At the DFT-r2SCAN level, OsNaO<sub>2</sub>Cl<sub>2</sub> [Amm2, no. 38] shows a least plasma energy over polarisations of 0.16 eV, a share of sunlight that a flat surface absorbs of 42 % and a transmittance of daylight through a film 20 nm thick of 87 %.
According to DFT-PBEsol, TcNaO<sub>3</sub> [Pm-3m, no. 221] (wavelength: 633, thickness: 20) has a least plasma energy over polarisations of 5.74 eV, a width of the clear window above the lowest plasmon of 0.59 eV, a reflectance at 633 nm of 80 %, a plasmonic quality −ε1/ε2 at 633 nm of 4.01, a lightness L* of 56 and a redness a* of 69.